A Ga atom (bonded to 4 O; 3.62 Å from the defect) at interstitial H (charge -1; as a hydroxyl; nearest metals Zn at 2.5 Å, Ga at 2.6 Å, Zn at 2.6 Å, Zn at 2.6 Å and Zn at 2.6 Å) in amorphous Ga-Zn mixed oxide with a molar Ga-to-Zn ratio of 1:1 was studied in LAK on r2SCAN geometries (remark: such values missed their lab check; a learned potential made the glass; it may ionize in a larger cell; metals trap two of the electrons, and in HSE06 such forms are almost never as stable as charge +1; includes a lasting rearrangement of the glass), where its gallium-71 quadrupolar coupling C_Q equals -4.9 MHz.
polar orthorhombic (Pca21) ZrO2 with Sn on 25% of the cation sites (stress-free, one quasi-random Zr24Sn8O64 cell, uniform polarization reversal with the polar and spacer layers swapping roles) was studied in r2SCAN+rVV10 (remark: not checked against measurements), where its ΔE_sw (switching barrier) equals 15.1 meV per formula unit, its ΔE between final and initial polarization states, E_final − E_initial, with dopants kept on their original sites equals -5.6 meV per formula unit and its ½ΔP on switching, c-axis component equals 36.8 μC/cm2.
Within r2SCAN+rVV10, wurtzite AlN with Zn on 25% of the cation sites and Mo on 8.33% of the cation sites (stress-free, one quasi-random Al32Zn12Mo4N48 cell) is found to have a mass per unit volume of 4.238 g cm⁻³.
Within RPBE, interfacial O at coincident Ru(0001)/TiN(001) (one solute atom per 1.01 nm², matched at 16:11 surface cells, rotated by 4.3°, TiN strained by 3.1% and -0.2%) (remark: not checked against measurements; an idealized interface, with no sites tried inside the TiN) is found to have a ΔE_seg for the lowest-energy segregation site, bulk Ru interstitial reference (negative = attractive) of -2.22 eV.
Si–Ge bond cleavage in Si(GeH3)(OH)2-GeH3 (a cluster model of SiGe) by HF in aqueous solution (3 further explicit waters, etchant at 1 mol/L, associative path) was studied in r2SCAN-D4/SMD//B3LYP-D4 (remark: this method missed its lab check; in ωB97M-V/SMD it lies below a neighboring minimum, so is no barrier from that side), where its Gibbs free energy change at 25 °C from the isolated reactants to the third transition state (transfer of hydrogen) equals 22.9 kJ/mol.
gaseous CoI(CO)2 (name: dicarbonyliodocobalt) was studied in r2SCAN-D4//ωB97X-D3(BJ) (remark: not checked against measurements; lacks the spin-orbit correction), where its ionisation energy (vertical) equals 8.74 eV.
The reaction Si-H* + SiMe3(NMe2) → Si-SiMe3* + HNMe2 (ligand exchange on a hydrogen-ended surface) on Si0.5Ge0.5(100)-(2×1), with one H on each dimer atom (1.22 nm² cell) was studied in r2SCAN+rVV10 (remark: one random arrangement of the alloy), where its d_Si-Si (new bond, final state) equals 2.36 Å.
a shorted capacitor of tetragonal (P4mm) BaTiO3 (001) between Fe(001) electrodes (17 cation planes thick, ending in TiO2, bcc Fe strained to fit the film, abrupt single-domain model, at the interface that the polarization points toward) was studied in r2SCAN+rVV10 (remark: not checked against measurements), where its areal density of contacts between oxygen in the film and iron in the electrode equals 12.7 per nm², its minimum distance between O in the film and Fe in the electrode equals 1.92 Å, its average length of interfacial contacts between O atoms of the film and Fe atoms of the electrode equals 1.92 Å, its areal density of contacts between titanium in the film and iron in the electrode equals 31.8 per nm², its minimum distance between Ti in the film and Fe in the electrode equals 2.72 Å and its average length of interfacial contacts between Ti atoms of the film and Fe atoms of the electrode equals 2.84 Å.
the gas-phase formation of CH3Si(CH3)2SiH3 and H2 from SiH(CH3)3 and SiH4 by silylation was studied in ωB97X-D3(BJ), where its entropy of activation at 298 K and 1 bar (singlet pathway, from separated reactants) equals -129.9 J/(mol K) and its zero-point energy of the singlet transition state relative to the separated reactants equals -4.1 kJ/mol.
the gas-phase dissociative ionization e⁻ + GeH2(NMe2) → GeH2⁺ (as loosely held pieces) + NMe2 + 2 e⁻ was studied in PBE0-D3(BJ)//ωB97X-D3(BJ) (remark: not checked against measurements), where its thermochemical reaction threshold ΔE(0 K) equals 10.93 eV.
Within ωB97M-V//ωB97X-D3(BJ), gaseous Hf(NHMe)4 (name: tetrakis(methylamido)hafnium) is found to have a N 2p component of the MO emptied upon vertical ionization of 80 %, a H 1s component of the MO emptied upon vertical ionization of 10 %, a Hf 5d component of the MO emptied upon vertical ionization of 6 % and a r_rms (ionized orbital, vertical ionization) of 1.9 Å.
Within r2SCAN, an In atom (bonded to 6 O; 2.67 Å from the defect) at an O vacancy (charge +2; the missing O was bonded to 3 In and 1 Zn; nearest metals Zn at 2.1 Å, In at 2.4 Å, In at 2.7 Å, In at 2.8 Å and Ga at 3.2 Å) in amorphous In-Ga-Zn oxide (In:Ga:Zn = 4:1:1) (remark: not checked against measurements; a learned potential made the glass; includes a lasting rearrangement of the glass; without the cell's charged background, about 0.2 eV higher per unit of positive charge; with the core hole its sign may differ) is found to have an In 1s binding energy shift in the initial-state approximation, relative to the In mean in the pristine film of 0.12 eV and an initial-state ΔBE(In 1s) vs. the same atom without the defect of 0.36 eV.
Within RPBE ΔSCF on r2SCAN+rVV10 geometries, a surface Ni atom (bonded to 5 Si, and to Cl of the adsorbate; level with the adsorbate-free surface's top heavy atom) beside reacted SnCl4 (split into Cl2Sn (on Ni and Si) and 2 × Cl (on Si)) on clean NiSi(010) (Pnma setting, b the shortest axis) (coverage 0.89 per nm²) (remark: its lab check passed, but had no case like this; the thin slab distorts; the surface is metastable, as it has a lower form; other products may be lower) is found to have a XPS chemical shift of Ni 2p3/2 from the substrate component of -1.16 eV.
gaseous TiCl3 (name: titanium trichloride) was studied in ωB97X-D3(BJ), where its distance from the titanium centre to a ligand chlorine atom equals 2.190 Å and its Cl–Ti–Cl valence angle equals 120 degrees.
Within transition-state theory on r2SCAN+rVV10, MoO2Cl2 adsorbed on a full inhibitor layer of aniline (bound by aniline → C6H6N* + H*; 1.4 per nm²), less one molecule per cell, on amorphous SiO2 after drying, with exposed, strained Si and a free OH coverage of 1.4 per nm² (1.45 nm² cell, gas at 10 Pa) (remark: not checked against measurements; one patch of a glass that a learned potential made; the slab has a lower form; with estimated vibrations) is found to have a log₁₀ of the equilibrium fractional surface coverage of the undissociated molecule at 400 °C, reactions excluded of -7.8.
Within r2SCAN, a Ga atom (bonded to 4 O; 3.78 Å from the defect) at interstitial H (charge +1; as a hydroxyl; nearest metals Ga at 2.5 Å, Zn at 2.7 Å, In at 2.8 Å, Ga at 3.4 Å and Ga at 3.4 Å) in amorphous In-Ga-Zn oxide (In:Ga:Zn = 1:3:2) (remark: such values missed their lab check; a learned potential made the glass) is found to have a gallium-71 quadrupolar coupling C_Q of -11.4 MHz and an EFG asymmetry parameter η of 0.55.